crystal, theory, remark, ZPE-uncorrected reaction energy (electronic energies only) [eV], reaction Gibbs energy at 200 °C with all gaseous species at partial pressures of 1 bar [eV], reaction Gibbs energy at 300 °C with all gaseous species at partial pressures of 1 bar [eV], reaction Gibbs energy at 400 °C with all gaseous species at partial pressures of 1 bar [eV]
the reaction Ir(C2H4)2Cp(g) + 11/8 O2(g) → Ir(s) + 3/4 CpH(g) + 2 C2H4(g) + 5/4 CO2(g) + 1/4 H2O(g), optB88-vdW//rev-vdW-DF2, "this method missed its lab check, putting depositions too far uphill", -5.86, -7.32, -7.60, -7.89
the reaction Zr(N(CH3)2)4(g) + 2 SiH3CH3(g) → ZrSi2(s) + 4 CH3NCH2(g) + 4 H2(g) + 2 CH4(g), r²SCAN+rVV10//rev-vdW-DF2, "this method missed its lab check, putting depositions too far uphill", 4.26, -0.54, -1.41, -2.28
the reaction Ti(C6H6)2(g) + 2 SiH2I2(g) → TiSi2(s) + C6H6(g) + 3 C2H2(g) + 2 H2(g) + 4 I(g), rev-vdW-DF2, "this method missed its lab check, putting depositions too far uphill", 12.36, 7.86, 6.98, 6.10
reaction Ru(EtCp)2(g) + 31/2 O2(g) → Ru(s) + 14 CO2(g) + 6 H2(g) + 3 H2O(g), RPBE//rev-vdW-DF2, "this method missed its lab check, putting depositions too far uphill", -60.91, -65.18, -65.92, -66.69